First-principles data

Crystal, Space group, Case, Theory, Compression modulus [GPa], experiment
Mg4 P8 Si1 Sn3, P3m1, -, PET-OMat-S (machine-learned potential), 51, -
rutile-type ZnF₂, -, -, PBEsol, 113, bulk modulus 105.2 GPa (adiabatic)
Bi-V, -, under 0.5 GPa pressure, PBE, 55, "Bi (R-3m) at ambient pressure: bulk modulus 31.5 GPa (298 K, isothermal)"
Au, Fm3̄m, -, EAM (force field), 167, "bulk modulus 167 GPa (fcc, commercial purity)"